Computed values

## HfO2 (space group Pca21), Sr on Hf's site next to interstitial H
HSE06 hybrid DFT results
remark: the host may rearrange around Sr_Hf–H_i(+1)
association energy (Sr$_\text{Hf}^{×}$ + H$_\text{i}^{•}$ → (Sr$_\text{Hf}$-H$_\text{i}$)$^{•}$, isolated defects minus complex): 0.24 eV